DFT results

Cd3Ni4O8 in R-3m by DFT-r2SCAN => volume 11 Å³ per atom